Computed values

formula & symmetry & case & theory & remark & result \\
\hline
ZnTe & F-43m & +0.75% biaxial strain in the (111) plane & PET-OMAD-S (machine-learned potential) & - & strain energy 0.992 meV atom⁻¹; mean biaxial stress (tension positive) 0.749 GPa \\
MnPt3Ga2 & P-3m1 & - & PBEsol+DMFT & not the ground state & largest persistent d-electron local moment in the paramagnet 3.828 μ_B; largest equal-time local magnetic moment of any d shell 3.937 μ_B \\
MgLa3O & Pm-3m & - & PET-OMAD-S (machine-learned potential) & - & G_Hill 16.71 GPa; E_VRH 45.43 GPa; elastic stiffness c11 82.83 GPa; elastic stiffness c12 39.12 GPa; elastic stiffness c44 13.96 GPa; polycrystalline Poisson's ratio ν (Hill average) 0.359 \\
cubic VZn₇ & Fm3̄m, #225 & - & DFT-PBEsol & - & bulk resistivity at room temperature 12.3 μΩ·cm \\
monoclinic Hf₃S₂Se₃Te & Cm, #8 & in the Mo₃S₂Se₃Te lattice & r²SCAN+D3(BJ) & - & DOS within ~0.2 eV of EF 0.438 states/eV per atom \\
Mg3HgS4 & Cmmm & +3.6% shear strain between [100] and [010] & vdW-DF3-opt1 & doubtful: the gap is so narrow that the bands may be crossed or inverted & calculated energy gap 0.10 eV \\
stannite Cu₂CdSnS₄ & - & ε_[100] = +3.6%, uniaxial & DFT-PBEsol & - & strain energy 3.592 meV atom⁻¹; tension-positive uniaxial stress 1.615 GPa \\
cubic IrGaGe & F4̄3m, #216 & - & SCAN & - & E_form -0.42 eV per atom \\
tetragonal Sc₃Co₂Ga & P4/mmm, #123 & ε_[001] = -2.4%, uniaxial & optB86b-vdW & - & DOS within ~0.2 eV of EF 0.510 states/eV per atom; spin polarization near EF 26.09 %; max. atomic spin moment ms 0.634 μ_B \\
Cu2VTe3S & Cm & - & HSE06+D3(BJ) & - & calculated energy gap 0.00 eV \\
tetragonal NaAgCdGeSe₄ & I4̄, #82 & [100] axis strained by +1%, remaining dimensions unchanged & DD-RSH-CAM & - & calculated energy gap 2.31 eV \\
rhombohedral Mg₂Pb₃S₅ & R3̄m, #166 & ε_[11̄00] = +1%, uniaxial & DFT-PBEsol & - & calculated minimum direct band gap 0.711 eV \\
Bi3Sb2Se & P-3m1 & - & SCAN & - & calculated energy gap 0.00 eV \\
tetragonal Mg₃BN₃ & P4/mmm, #123 & (001) plane strained biaxially by +2% & TPSSh & - & calculated energy gap 0.69 eV \\
monoclinic Sn₄Se₃S & Cm, #8 & - & DFT-PBEsol & - & lattice parameter along the a axis 15.78 Å; cell parameter along the b axis 3.859 Å; unit-cell parameter c 11.29 Å; crystal density 4.994 g/cm³; average distance from each atom to its closest neighbor 2.674 Å; lattice angle β of the conventional cell 134.0 degrees \\
monoclinic Cd₂Hg₂ZnSe₅ & Cm, #8 & (001) plane strained biaxially by -0.75% & LC-ωPBE & - & calculated minimum direct band gap 5.355 eV; strain energy 0.714 meV atom⁻¹; mean biaxial stress (tension positive) -0.572 GPa \\
trigonal KGaPH & P3m1, #156 & - & rMS-RPBEl & doubtful & direction-averaged hole mass mh (harmonic mean) 0.263 m₀ \\
HfTi3Rh4As4 & P-43m & - & SOGGA11 & - & average volume per atom 17.5 Å^3/atom \\
monoclinic GeHfN₂O & Cm, #8 & - & HLE17 & doubtful & conduction-band effective mass 0.57 m₀ \\
trigonal BaSrPd₂Ga₂ & P3̄m1, #164 & - & MACE-MPA-0 (machine-learned potential) & - & bulk modulus B 45 GPa \\
tetragonal CdZn₃Se₄ & P4̄m2, #115 & (110) plane strained biaxially by -1.5% & DFT-HSE06 & - & strain perpendicular to the (110) plane 1.807 % \\
tetragonal Pt₃RhCu₂Al₆ & I4mm, #107 & (001) plane strained biaxially by -2% & DFT-HSE06 & - & average volume per atom 13.6 Å^3/atom \\
monoclinic GaY₂BP₄ & Pm, #6 & in the GaIn₂BP₄ lattice & DFT-r2SCAN & - & average distance from each atom to its closest neighbor 2.244 Å; average of the 4 shortest interatomic distances from the Y site 2.721 Å \\
rhombohedral Al₄P₂AsSb & R3m, #160 & - & DFT-r2SCAN & - & conduction-band effective mass 0.34 m₀ \\
trigonal NaLiTa₂S₄ & P3̄m1, #164 & - & DFT-PBEsol & - & elastic stiffness c13 43.38 GPa; elastic stiffness c33 143.7 GPa; elastic stiffness c44 49.28 GPa; polycrystalline Poisson's ratio ν (Hill average) 0.227; longitudinal acoustic velocity (polycrystalline average) 5.079 km/s; shear sound speed (polycrystalline) 3.018 km/s \\
monoclinic In₂AlGaSe₄ & C2, #5 & - & DFT-PBEsol & - & calculated energy gap 0.21 eV \\
Er2BiN2 & I4/mmm & on the lattice of Er2BiO2 & DFT-r2SCAN & - & net spin moment 1.39 μB/atom \\
Cd5Se3Te2 & Imm2 & - & DFT-PBEsol & doubtful: two programs disagree under PBEsol & average volume per atom 30.4 Å^3/atom \\
monoclinic RbHBrI & Pm, #6 & in the CsHBrI lattice & DFT (LDA) & - & ⟨ε∞⟩ 2.679; long-wavelength refractive index n∞ averaged over polarisation directions 1.637 \\
monoclinic Ag₂ZnGeS₃Te & Cm, #8 & - & DFT-r2SCAN & - & E_form -0.38 eV per atom \\
orthorhombic BeCd₂Zn₂Se₅ & Imm2, #44 & - & DFT-r2SCAN & - & min. optical phonon freq. at Γ (imag. as negative) 36.67 cm-1; ⟨ε∞⟩ 6.339; long-wavelength refractive index n∞ averaged over polarisation directions 2.518 \\
KRbLaYTe4 & P2/m & +0.8% biaxial strain in the (001) plane & DFT-r2SCAN & - & min. optical phonon freq. at Γ (imag. as negative) 48.10 cm-1 \\